DFT results

* ordered Ga₀.₅Al₀.₅BAs₂ (Imm2): PET-OMat-S (machine-learned potential) volume 18.8 Å³/atom
* ordered Ba₀.₅Ca₀.₅HgAs (P-3m1): HLE17 density of states within about 0.2 eV of the Fermi level 0.376 states/eV per atom